DFT results

Compound; Symmetry; System; Method; Result
PdPtB; P2/m; biaxially strained by +1.5% in the (001) plane; PBEsol; average volume per atom 13 Å^3/atom
Mg2GdAg; I4/mmm; -; HSEsol; "density of electronic states g(E) within roughly 0.4 eV on either side of the Fermi level 0.386 states/eV per atom; largest local magnetic moment (spin contribution) 7.370 Bohr magnetons"